Simulation summary

crystal & symmetry & functional & lowest Γ-point phonon frequency excluding acoustic modes (imaginary reported as negative) [1/cm] \\
\hline
MgCd$_2$ZnSe$_4$ & #8 & PET-OMat-S (machine-learned potential) & 40.54 \\
TiSi2C3 & P3m1 & PET-OMat-S (machine-learned potential) & 64.95 \\